Simulation summary

La6ZnGe2S14 (space group P3) by r²SCAN -> electron effective mass m_n* (density of states) 1.6 m_e, CB effective density of states at 300 K 5.2e+19 cm⁻³, energy distance from the lowest conduction band to the next 0.28 eV, hole effective mass m_p* 1.5 m_e, m_dh* 1.7 m_e, N_V (300 K) 5.3e+19 cm⁻³
Na3Li2SbO5 (space group C2/m) by r²SCAN -> electron effective mass m_n* (density of states) 0.43 m_e, CB effective density of states at 300 K 7.1e+18 cm⁻³, energy distance from the lowest conduction band to the next 2.37 eV, hole effective mass m_p* 5.5 m_e, m_dh* 16 m_e, N_V (300 K) 1.7e+21 cm⁻³